First-principles data

gaseous Mo(NtBu)Br⁺, triplet, cation of: bromo(tert-butylimido)molybdenum by ωB97X-D3(BJ) → Mo–N distance 1.655 Å, Mo–Br distance 2.353 Å, Br–Mo–N valence angle 108 deg
the gas-phase protolysis MoO2Br2 + (CH3)2NNH2 → MoO2(CH3N(CH3)NH)Br + HBr by ωB97X-D3(BJ) → interatomic distance R(Mo-N) of the newly created bond in the first product 2.01 Å, BO_Mayer(Mo–N) of the new bond in product 1 1.36, first product's Hirshfeld charge on molybdenum 0.81 e, r_H–Br (new bond in product 2) 1.42 Å, Mayer bond order of the second product's new hydrogen–bromine bond 0.99
gaseous Mo(NtBu)Br, name: bromo(tert-butylimido)molybdenum by ωB97X-D3(BJ) → Mo–N distance 1.712 Å, Mo–Br distance 2.465 Å, Br–Mo–N valence angle 148 deg
protonolysis channel of the gas-phase MoCl5 + (CH3)2NNH2 reaction leading to Mo(CH3N(CH3)NH)Cl4 + HCl by ωB97X-D3(BJ) → interatomic distance R(Mo-N) of the newly created bond in the first product 1.86 Å, BO_Mayer(Mo–N) of the new bond in product 1 1.65, first product's Hirshfeld charge on molybdenum 0.66 e, r_H–Cl (new bond in product 2) 1.28 Å, Mayer bond order of the second product's new hydrogen–chlorine bond 0.99
gaseous Mo(NtBu)2H2 by PBE0-D3(BJ) → Mo-L bond length (L bound through N) 1.719 Å, Mo-L bond length (L bound through H) 1.727 Å, intrinsic atomic orbital charge on the central Mo 1.10 e, central-atom Mo charge from Bader charge analysis 1.98 e
ligand exchange between MoF6 and SiH3N(CH3)2 to give Mo(N(CH3)2)F5 and SiH3F in the gas phase by ωB97X-D3(BJ) → interatomic distance R(Mo-N) of the newly created bond in the first product 1.89 Å, BO_Mayer(Mo–N) of the new bond in product 1 1.25, first product's Hirshfeld charge on molybdenum 1.03 e, r_Si–F (new bond in product 2) 1.61 Å, Mayer bond order of the second product's new silicon–fluorine bond 1.06, Hirshfeld charge at the Si center of the second product 0.43 e
gaseous Mo(NtBu)2H(StBu) by PBE0-D3(BJ) → Mo-L bond length (L bound through N) 1.721 Å, Mo-L bond length (L bound through H) 1.713 Å, Mo-L bond length (L bound through S) 2.327 Å, intrinsic atomic orbital charge on the central Mo 1.11 e, central-atom Mo charge from Bader charge analysis 2.00 e
gas-phase reaction MoCl5 + cyclo[NHSiH2NHSiH2] → Mo(cyclo[NSiH2NHSiH2])Cl4 + HCl, second reactant: a molecular model of a silazane ring of two Si; surface modeled: silicon nitride by ωB97X-D3(BJ) → interatomic distance R(Mo-N) of the newly created bond in the first product 1.81 Å, BO_Mayer(Mo–N) of the new bond in product 1 1.24, first product's Hirshfeld charge on molybdenum 0.71 e, r_H–Cl (new bond in product 2) 1.28 Å, Mayer bond order of the second product's new hydrogen–chlorine bond 0.99